When oxygen vacancy (V_O) close to the interface between amorphous La₂O₃ and amorphous SiO₂ (6.1 Å into the amorphous La2O3 from interface 1, total charge +2, reaction: H in the O vacancy + H on a nearby anion → the vacancy + H2) is calculated with HISS (remark: one path at one site in one model; not checked against measurements), the forward energy barrier is 1.36 eV.